{"compound": "transition state of the gas-phase abstraction Rh(MeCp)(chd) + F → Rh(cyclo[C(CH2)CHCHCHCH])(chd) + HF", "system": "doublet path; chd: 1,3-cyclohexadiene", "method": "ωB97X-D3(BJ)", "imaginary frequency magnitude [cm-1]": 1356, "d(Rh–F) of the additional bond between the reactants [Å]": 2.61, "Rh-F MBO (additional reactant–reactant bond)": 0.20, "overall charge on the first reactant's atoms by Hirshfeld (stockholder) partitioning [e]": 0.30, "excess of spin-up over spin-down electrons on the first reactant's atoms": 0.90}
{"compound": "a-ZrO2 on a-Al2O3", "system": "O atom (bonded to 3 Al at 1.73 to 1.83 Å; 4.3 Å from the defect's centre; 3.1 Å into the amorphous Al2O3 from the interface) at an O vacancy (charge 0; 0.5 Å into the amorphous Al2O3 from the interface) in a stack", "method": "r²SCAN ΔSCF on HSE06 geometries", "remark": "atoms' shifts narrowly missed their lab check; one small model of the interface; includes this model's interface dipole", "O 1s CLS vs. mean BE inside defect-free a-ZrO2 [eV]": 0.62}
{"compound": "amorphous indium-zinc oxide (1:3 In:Zn)", "system": "O atom (bonded to 1 In and 3 Zn; 2.49 Å from the defect) at an O vacancy (charge +2; the missing O was bonded to 1 In and 3 Zn; nearest metals Zn at 2.3 Å, In at 2.3 Å, Zn at 2.6 Å, Zn at 2.7 Å and Zn at 2.7 Å)", "method": "r2SCAN", "remark": "not checked against measurements; a learned potential made the glass; without the cell's charged background, about 0.2 eV higher per unit of positive charge; with the core hole its sign may differ", "O 1s binding energy shift in the initial-state approximation, relative to the O mean in the pristine film [eV]": 0.47, "O 1s binding energy shift without final-state effects, relative to the same atom in the absence of the defect [eV]": 0.26}
{"compound": "NH2-treated Ga dangling bond (N3 back-bonded) near the SiO2/GaN interface on the polar faces", "system": "0.6 Å from the SiO2/Ga-face GaN(0001) interface (interface 1), on the GaN side", "method": "HSE06", "remark": "one site in one model; the passivant also bonds to other atoms; its depth differs with its charge", "total spin magnetisation in charge state 0 [Bohr magnetons]": 0.00}
{"compound": "C at an interstitial site near the interface of nitrided SiO2 on 4H-SiC(11-20)", "system": "0.1 Å into amorphous SiO2 from interface 2, bonded to 1 H + 1 N + 1 Si at charge +2 and to 1 O + 2 Si at charge -2", "method": "HSE06", "remark": "one site in one model; the defect moves or rebonds away from this site; this method missed its lab check", "ε(+1/0) − E_VBM, a-SiO2 [eV]": 2.83, "thermodynamic transition level (+1/0), energy below the conduction band minimum of amorphous SiO2 [eV]": 4.64}
{"compound": "AlN", "space_group": "P63mc", "system": "N-site C at a c-type TSD, pure screw, b = [0001] along its own line, minimum-energy core found, single defect in a cell 10.0 Å long along the line", "method": "HSE06 on r²SCAN geometries", "remark": "the same calculation in r2SCAN missed its lab check in Si", "defect–dislocation binding energy for q = -1, positive for attraction [eV]": 1.55, "defect–dislocation binding energy for q = +1, positive for attraction [eV]": 4.72}
{"compound": "wurtzite GaN", "space_group": "P63mc", "system": "Sc on Ga's site next to interstitial N, charge +2, spin 1/2, about Cs symmetry, nucleus: Ga with 4 N at 1.92 to 1.97 Å, 4.68 Å from the atom with the most spin, mean of 2 alike", "method": "r²SCAN on HSE06 geometries", "N↑ − N↓ in the atom's Voronoi cell [electrons]": 0.002}
{"compound": "Al3Ru2", "space_group": "I4/mmm", "system": "vanadium diffusion by exchange with a vacancy, Al sublattice, paired with V_Al, rich limits at the elemental references or the onset of spontaneous vacancy formation, other compounds not considered", "method": "r2SCAN", "remark": "this method missed its lab check; diffusion in real samples may be far faster", "Q with thermal equilibrium vacancies (Ru-rich limit) [eV]": 3.04, "Q with thermal equilibrium vacancies (Al-rich limit) [eV]": 4.32}